r²SCAN predicts that Cu1 Os2 Ti4 V1 (space group No. 123) (no spin) has a B0 of 200 GPa.